Within r²SCAN+U, alpha-MnNaO2 (at 300 kelvin) is found to have a frequency below which heat is carried in 100 nm grains (50%) of 179 cm-1 and a frequency below which heat is carried in 100 nm grains (90%) of 361 cm-1. Within HSE06 + SOC, α-SnS is found to have a undoped conductivity over relaxation time (600 K) of 8.9e-05 ×10¹⁸ per Ω m s and a undoped conductivity over relaxation time (900 K) of 0.0069 ×10¹⁸ per Ω m s. CB electrons in monoclinic SnZnCu2TeSe3 (space group Cm) was studied in HSE06 + SOC, where its Seebeck coefficient at 900 K (doping 1e+18 per cm³) equals -253 μV/K, its Seebeck coefficient at 900 K (doping 1e+19 per cm³) equals -272 μV/K and its Seebeck coefficient at 900 K (doping 1e+20 per cm³) equals -139 μV/K. gamma-MnP4 was studied in r2SCAN, where its Frohlich coupling (hole) equals 0.28 and its Frohlich coupling (electron) equals 0.35.